First-principles data

Compound  Symmetry  Case  Method  Remark  Result
4H-SiC  P63mc  Ge on Si's site next to Ti on Si's site  HSE06 hybrid DFT  -  binding energy (> 0 is attractive) for Fermi energy at the valence band edge -0.02 eV; binding energy (> 0 is attractive) for Fermi energy at mid-gap -0.02 eV; binding energy (> 0 is attractive) for Fermi energy at the conduction band edge -0.04 eV; binding energy (> 0 is attractive) for neutral defects -0.02 eV
triclinic CaSi$_{2}$O$_{5}$  P$\bar{1}$  aluminum-for-silicon substitution, Wyck. 1a, frac. coords. 0 0 0  r2SCAN with HSE06 band edges  further charges may be stable  acceptor ionization energy (0/-) 1.62 eV; trap depth E$_{c}$ − E$_{t}$ (0/-) 5.32 eV